{"compound": "zinc-blende AlP", "space_group": "No. 216", "system": "interstitial B, charge state +1", "method": "DFT-r2SCAN", "nearest-neighbor B–P distance [Å]": 1.73, "B–P stretching force constant for the nearest P atom [eV/Å²]": 29.5, "nearest-neighbor B–Al distance [Å]": 2.03, "B–Al stretching force constant for the nearest Al atom [eV/Å²]": 13.7, "d(B–Al) for the 2nd–4th nearest Al atoms [Å]": 2.98, "k_stretch(B–Al) for the 2nd–4th closest Al atoms to B [eV/Å²]": 0.6}